Computed values

* clean Si(001)-2×1, calculated in a cell of four dimers, neutral Te atom on Si's site, 1.18 nm² cell: r2SCAN+rVV10 (remark: includes a rearrangement of the surface) mean length of the Te atom's bonds to the host (in the top atomic layer) 2.66 Å, mean length of the Te atom's bonds to the host (in the third atomic layer (under a dimer row)) 2.60 Å, mean length of the Te atom's bonds to the host (in the fourth atomic layer (under a dimer row)) 2.80 Å
* HfZrO4 [Pc], Al on Zr's site next to F on O's site, polar orthorhombic phase, Hf and Zr in alternate (001) planes, charge +1, spin 1/2, on the O site with 2 Hf and 1 Zr at a mean 2.11 Å, about C1 symmetry, nucleus: Hf with 7 O at 2.05 to 2.29 Å, 3.64 Å from the atom with the most spin: PBEsol on HSE06 geometries (remark: a lower, rearranged state exists; the isotropic part lacks core polarization) isotropic ¹⁷⁷Hf hyperfine coupling a -4.74 MHz, axial ¹⁷⁷Hf hyperfine coupling b (A∥ = a + 2b) 0.37 MHz
* the gas-phase reaction [AlH2Me]2 → 2 AlH2Me: ωB97M-V//PBE0-D3(BJ) (remark: not checked against measurements) Gibbs energy of reaction at 500 K and 1 bar 51 kJ/mol, Gibbs energy of reaction at 700 K and 1 bar 16 kJ/mol
* amorphous In-Ga-Zn-O (In:Ga:Zn = 3:1:2), O atom (neighbours Zn at 1.95 Å (which has 4 O), In at 2.10 Å (5 O), In at 2.17 Å (5 O), Zn at 2.21 Å (5 O)), undefected host, quenched structure no. 6, broadening width 1 eV, energies corrected to reproduce the experimental peak in ZnO: r2SCAN with half a core hole (remark: such values missed their lab check; a learned potential made the glass) onset of the O K-edge absorption (where the cross-section reaches 0.25 Mb) 531.56 eV, centroid of the O K-edge absorption (over 528 to 548 eV) 538.43 eV, peak energy of the O K-edge absorption (1st of 2 peaks) 535.3 eV, peak energy of the O K-edge absorption (2nd of 2 peaks) 546.0 eV
* interstitial H near the interface of SiO₂ with the ±c faces of 4H-SiC, 3.1 Å from interface 2 on the amorphous SiO₂ side, C face (0001̄) of 4H-SiC, q = +1: 1 O bonds, q = -1: 1 O bonds: HSE06 (remark: one site in one model; its rebonding leaves an atom further out short of a bond; the H stays a proton, with its electrons on the stack's own atoms; this method missed its lab check) transition level above valence band of amorphous SiO2 (0/-1) 4.16 eV, transition level below conduction band of amorphous SiO2 (0/-1) 3.31 eV
* orthorhombic NiSi (nickel monosilicide) [Pnma], one I atom captured by the Ni monovacancy: RPBE on rescaled r2SCAN geometries (remark: not checked against measurements; the lowest interstitial has a host atom off its site, which may take a high barrier to reach; the small cell strains the interstitial, raising its energy) log10 of the vacancies per host atom needed to trap half of the I (100 °C) -27.9, log10 of the vacancies per host atom needed to trap half of the I (400 °C) -15.5, log10 of the vacancies per host atom needed to trap half of the I (800 °C) -9.8
* fluorinated monoclinic ZrO2(001), with 7.5 bridging F per nm², etch step *ZrF2 + *O + HF(g) + H2O(g) → *ZrF2-F + *O-H + H2O(g) (HF splitting its H-F bond over ZrF2 and O, with H2O as the proton's relay), in-plane cell area of 1.07 nm²: r2SCAN+rVV10 length of the new Zr-F bond in the product 1.93 Å, length of the new O-H bond in the product 0.97 Å
* HfSiO4 [I41/amd], vanadium (V, which isn't a vacancy) on Hf's site, in its lowest form at each charge: r²SCAN (remark: not checked against measurements) relaxation volume (charge 0) -7.0 Å³
* (100) surface of Si₀.₅Ge₀.₅ in the 2×1 reconstruction with one H at each end of every dimer, etch step (*Ge)(*Si)(*SiH)GeH + H2O2(g) → (*Si)(*SiH)GeH(OH) + *Ge(OH) (H2O2 breaking the Ge-Ge back bond), Ge centre, starting bond lengths Ge–H 1.54 Å, Ge–Si 2.40 Å, Ge–Si 2.46 Å, Ge–Ge 2.44 Å, 2.44 Å bond cleaved, surface area per cell 1.22 nm²: r2SCAN+rVV10 (remark: one random arrangement of the alloy) length of the new Ge-O bond in the product (shorter of two) 1.81 Å, length of the new Ge-O bond in the product (longer of two) 1.84 Å
* clean silicon (111) surface with its 2×2 adatom–rest-atom reconstruction, surface Si atom (bonded to 4 Si; 0.1 Å above the adsorbate-free surface's top heavy atom) beside reacted AlMe3 (split into C2H6Al (on Si) and CH3 (on Si)), at a coverage of 0.65/nm²: r2SCAN on r2SCAN+rVV10 geometries (remark: the real surface's full reconstruction is left out; other products may be lower) Bader charge of Si (ground state) 0.18 e, Bader charge of Si (with the core hole, counting its charge) -0.60 e
* vapor-phase conversion of Ni(PF₃)₃ into Ni(C₂H₅)I(PF₃)₃ via CH₃CH₂I oxidative addition: PBE0-D3(BJ)//ωB97X-D3(BJ) (remark: the same calculation in ωB97M-V missed its lab check on transition metals' reaction enthalpies; the path may end in a higher isomer of the product) reaction enthalpy at 298 K -53.9 kJ/mol
* conversion of one Pt(CH₃)₂(CO)₂(g) with 7 H₂O₂(g) to Pt(s), releasing 2 CO₂(g), 2 CO(g) and 10 H₂O(g): r2SCAN+rVV10//rev-vdW-DF2 (remark: this method missed its lab check, putting depositions too far uphill) electronic reaction energy -21.62 eV, reaction free energy with each gas at 1 bar (200 °C) -25.55 eV, reaction free energy with each gas at 1 bar (300 °C) -26.32 eV, reaction free energy with each gas at 1 bar (400 °C) -27.07 eV
* orthorhombic TiSi (titanium monosilicide) [Pnma], one Br atom captured by the Si monovacancy, Br coordinated by 5 Ti and 2 Si: PBEsol on rescaled r2SCAN geometries (remark: not checked against measurements; the lowest interstitial has a host atom off its site, which may take a high barrier to reach; in the undisturbed crystal it would dissolve less, bind to vacancies more strongly and perhaps move faster; the small cell strains the interstitial, raising its energy) binding energy of interstitial Br to the vacancy (positive if they attract, without zero-point energy) 6.28 eV, binding energy of interstitial Br to the vacancy (positive if they attract, with zero-point energy from r2SCAN) 6.28 eV
* amorphous GeS2, one HF molecule, at one cell's bottleneck, in a ring of 8 Ge and 8 S atoms, centred 2.41 Å from the nearest atom of the undisturbed glass, closest contact H to S 1.97 Å, at the transition state: r2SCAN+rVV10 (remark: a learned potential made the glass) harmonic wavenumber of the guest with the glass held still (highest mode) 3360 cm-1, harmonic wavenumber of the guest with the glass held still (2nd highest mode) 640 cm-1, harmonic wavenumber of the guest with the glass held still (3rd highest mode) 570 cm-1, harmonic wavenumber of the guest with the glass held still (4th highest mode) 250 cm-1, harmonic wavenumber of the guest with the glass held still (5th highest mode) 100 cm-1
* hexagonal HfB₂ (hafnium diboride) [P6/mmm], vacancy-mediated migration of Ni, Hf sublattice, paired with V_Hf, rich limits at the elemental references or the onset of spontaneous vacancy formation, other compounds not considered: PBEsol on r2SCAN geometries (remark: the same calculation in r2SCAN missed its lab check; may not be converged with the cell's size; a lower path may be missing; diffusion in real samples may be far faster) activation energy of diffusion with equilibrium vacancies (Hf-rich) 9.82 eV, activation energy of diffusion with equilibrium vacancies (B-rich) 6.58 eV
* 2H-tungsten diselenide, complex of a Se vacancy defect and a Re substitutional on W (Vac_{Se}–Re_{W}), 2H polytype, at the measured lattice, charge -1, atom: Re with 5 Se at 2.47 to 2.50 Å, part of the defect: PBEsol ΔSCF on r2SCAN geometries (remark: such values missed their lab check, which had only other elements; the frozen core may make Re's shifts too large) core-level Re 4f binding-energy shift (relative to Re on W's site at charge +1) -1.60 eV